First-principles data

We ran r2SCAN on YCo2GeN (Cmcm) and found that its cell volume per atom is 13.3 Å³/atom.
When ScCu3Ge2 (C2/m) is calculated with r2SCAN, the cell volume per atom is 14.7 Å³/atom.